Computed values

When the band of the O-H stretch of OH bonded to Si (2 modes per cell) at the reacting site before the step O-H* + SiMe3(OEt) → O-SiMe2(OEt)* + CH4 on amorphous SiO₂ surface carrying 4.1 × 10¹⁴ OH/cm² (1.5 nm² cell) is calculated with rev-vdW-DF2 (remark: not checked against measurements; one small patch, and a learned potential made the glass), the I_IR per cell (E ⊥ surface) is 60 km/mol.